Computed values

## K3Na6SbAs2O12 in I222
HSE06 results
formation energy: -1.74 eV/atom

## NbSb in P213
GGA-PBEsol results
formation energy: -0.27 eV/atom

## In$_3$Ga$_4$BAs$_8$ in P3m1
MS-PBEl results
remark: doubtful: it includes the strain energy of another functional's geometry
formation energy: -0.13 eV/atom

## K$_2$ScH$_5$ in P4/mmm
MS2 results
formation energy: -0.36 eV/atom

## CaPS$_3$ in R$\bar{3}$
PBEsol+D3(BJ) results
remark: doubtful: it includes the strain energy of another functional's geometry
formation energy: -1.15 eV/atom

## Ba4YSbS8 in Cmmm
r²SCAN results
formation energy: -1.85 eV/atom

## V$_2$Ru in I4/mmm
rMS-RPBEl results
formation energy: -0.37 eV/atom

## TiVS$_3$Se in Pm
LDA results
remark: doubtful: it includes the strain energy of another functional's geometry
formation energy: -1.13 eV/atom

## L12 ScGa$_3$
MACE-MPA-0 (machine-learned potential) results
formation energy: -0.51 eV/atom

## LaZnNb$_2$O$_7$Cl in P4/mmm
GGA-PBEsol results
formation energy: -2.67 eV/atom

## CaTa$_2$Sb$_2$O$_{11}$ in Cm
SevenNet-0 (machine-learned potential) results
formation energy: -2.20 eV/atom

## SrCuMnGe$_2$ in F222, F222 ordering
GGA-PBEsol results
remark: not the ground state
formation energy: -0.32 eV/atom

## Cs4AuH3 in Fmmm, Fmmm order
GGA-PBEsol results
formation energy: -0.16 eV/atom

## Ga$_5$PAs$_2$Sb$_2$ in I$\bar{4}$m2
GGA-PBEsol results
formation energy: -0.21 eV/atom

## SrBa2PbTe4 in P2/m
HSE06 results
formation energy: -1.61 eV/atom

## CoNiGeSi in Pm
r²SCAN results
formation energy: -0.33 eV/atom

## Sr$_4$Zn$_3$Ga in Pmm2
rVV10 results
remark: doubtful: it includes the strain energy of another functional's geometry
formation energy: -0.27 eV/atom

## Pt$_2$Ti$_3$Si$_4$ in P3m1
PET-OMat-S (machine-learned potential) results
formation energy: -0.49 eV/atom

## In5GaSb3As3 in Cm
r²SCAN results
formation energy: -0.28 eV/atom

## Pd$_3$P$_2$O$_8$ in P$\bar{1}$
r²SCAN results
formation energy: -1.44 eV/atom

## UCuAs$_2$ in P4/nmm
r²SCAN results
remark: doubtful: it includes the strain energy of another functional's geometry
formation energy: -0.66 eV/atom

## Ca$_2$Au$_3$As$_4$ in P4mm
mBEEF results
formation energy: -0.55 eV/atom

## Al$_6$As$_5$Sb in Pm
LDA results
formation energy: -0.39 eV/atom

## Mg2CdS2Te in Cmc21
HSE06 results
formation energy: -1.15 eV/atom

## MoPdPt in Cmmm
HSE06 results
formation energy: -0.24 eV/atom

## SnGe$_2$SeTe$_2$ in I4/mmm
vdW-DF-cx results
remark: doubtful: it includes the strain energy of another functional's geometry
formation energy: -0.21 eV/atom

## Pb$_2$HgS$_3$ in Immm
r²SCAN results
formation energy: -0.45 eV/atom

## SrScSb in I4/mmm
SevenNet-l3i5 (machine-learned potential) results
formation energy: -0.82 eV/atom

## LuHBrI in P-3m1
HSE06+D3(BJ) results
formation energy: -1.68 eV/atom

## Sr$_2$RuZnO$_6$ in I4/m
HSE06 results
formation energy: -1.84 eV/atom

## C10H8ClNO2S in P-1
LDA results
remark: doubtful: it includes the strain energy of another functional's geometry
formation energy: -0.13 eV/atom

## Ta$_2$TiSi$_3$C$_6$ in P3m1
PET-MAD-S 1.6 (machine-learned potential) results
formation energy: -0.17 eV/atom